According to r2SCAN+rVV10, ytterbium oxysulfide (Yb2O2S) [P-3m1] (at 6 gigapascals) has an effective mass of electrons of 0.64 m₀.
At the optB86b-vdW level, ordered CdPbS0.5SeTe0.5 [Amm2] shows a theoretical energy band gap of 0.75 eV.